Simulation summary

[r²SCAN] Cu2Au3 in I4/mmm: closest Cu–Au contact distance = 2.68 angstrom
[r²SCAN] cubic PdSe2: C11 = 97.2 GPa, C12 = 88.1 GPa, C44 = 27.5 GPa
[r²SCAN] hexagonal MoP: ρλ figure of merit along the worst transport axis = 12.9 ×10⁻¹⁶ Ω m²
[r2SCAN+rVV10] Cs3Rb2AuBi2 in R-3m: closest Au–Bi contact distance = 2.74 angstrom, closest Rb–Bi contact distance = 3.74 angstrom, closest Cs–Au contact distance = 3.76 angstrom, closest Cs–Rb contact distance = 3.96 angstrom
[r²SCAN] Sc6GaSe3S2 in C2/m: imaginary part of the interband dielectric function at 0.5 eV = 29, imaginary part of the interband dielectric function at 0.75 eV = 16, imaginary part of the interband dielectric function at 1 eV = 20, imaginary part of the interband dielectric function at 1.25 eV = 15, imaginary part of the interband dielectric function at 1.5 eV = 13, imaginary part of the interband dielectric function at 2 eV = 8.6
[r²SCAN] Li2HfZrIr2Ge2 in P-4m2: calculated direct band gap = 2.11 eV, calculated electronic band gap E_g with SOC included = 1.67 eV
[r²SCAN] K2MgBe2Se4 in C2/m: calculated direct band gap = 3.31 eV
[r²SCAN] U2ScB6C3 in P6/mmm: N(E_F) with SOC = 0.40 per eV per atom
[r²SCAN] CrNi9In2 in P4/mmm: 5p orbital population per In atom (occupied states) = 2.5, occupied In 5p band centre relative to E_F = -4.12 eV
[r²SCAN] AlF3 in P4/mbm: E(VB) − E(VB−1) = 0.00 eV
[r2SCAN+rVV10] KNa3Cl4 in Cmmm: E(VB) − E(VB−1) = 0.00 eV
[r²SCAN] Na3ZrF7 in Cm: heat of formation = -3.51 eV/atom
[r2SCAN + spin-orbit coupling] Rb4NaH5 in R-3m: VB spin splitting = 0.00 meV, spin-splitting coefficient α_VB = 0.00 eV Å, CB spin splitting = 0.00 meV, k-linear conduction-band spin-splitting coefficient = 0.00 eV Å
[r2SCAN+rVV10] C2H10K4N2OPbSe4 in P-1: average QTAIM atomic volume of Se = 42.8 Å³
[r²SCAN] hcp Er: PDOS(E_F) of erbium 5d orbitals per eV per atom of Er = 0.76
[HSE] Mn7CrO16 in P2/m: calculated energy gap = 2.20 eV